Calculated properties

The neutral Pd vacancy (VPd) (site 3 of 3) in Ga3Pd4Y2Ge in P-4m2 (30-atom supercell, referenced to the pure elements) was studied in PBEsol, where its formation energy E_f equals 1.51 eV.

Within WC, Pd3Nb2 in Fmmm is found to have a density of electronic states g(E) within roughly 0.4 eV on either side of the Fermi level of 0.753 states/eV per atom.

Within vdW-DF-cx, KSeO4 in P-1 is found to have a formation enthalpy of -0.94 eV atom⁻¹.

The neutral Si vacancy (VSi) (4-fold site) in CuIr4La2Si3 in P-4m2 (30-site supercell) was studied in r²SCAN, where its density of electronic states g(E) within roughly 0.4 eV on either side of the Fermi level equals 0.396 states/eV per atom.